DFT results

CGe2SnTa2 (space group I-4m2, No. 119)
functional: LAK
remark: doubtful
mean density of states in a window of roughly ±0.2 eV centred on E_F: 0.539 states/eV per atom

Al2GaInSe6 (space group P-3m1, No. 164)
functional: SCAN
mean density of states in a window of roughly ±0.2 eV centred on E_F: 0.370 states/eV per atom

Ba2FeO6Ta (space group P4/mmm, No. 123), -3% isotropic strain within the (001) plane
functional: LAK
remark: not the ground state
mean density of states in a window of roughly ±0.2 eV centred on E_F: 0.142 states/eV per atom
spin polarization around the Fermi energy: -70.43 %
maximum atom-resolved spin moment: 4.005 μ_B

YSe (space group Fm-3m), on the lattice of YTe
functional: LAK
mean density of states in a window of roughly ±0.2 eV centred on E_F: 0.698 states/eV per atom
Fermi velocity averaged over the Fermi surface: 6.472 10⁵ m/s

NiPtSi2 (space group Pmn2_1, No. 31), +3% uniaxial strain parallel to [010]
functional: PBEsol
mean density of states in a window of roughly ±0.2 eV centred on E_F: 0.287 states/eV per atom
energy difference ΔE with respect to the unstrained lattice: 6.718 meV per atom
σ_uniaxial (tensile > 0): 4.633 GPa

Al2Ru (space group P-3m1), on the lattice of Al2Cu
functional: revPBE
mean density of states in a window of roughly ±0.2 eV centred on E_F: 0.641 states/eV per atom

TaVS5 (space group Pm), at 12 GPa
functional: PBE
mean density of states in a window of roughly ±0.2 eV centred on E_F: 0.581 states/eV per atom

FeS3Y (space group Pm-3m, No. 221), using the LaFeS3 cell parameters
functional: PBEsol
mean density of states in a window of roughly ±0.2 eV centred on E_F: 0.864 states/eV per atom
spin polarization around the Fermi energy: -69.77 %
maximum atom-resolved spin moment: 2.243 μ_B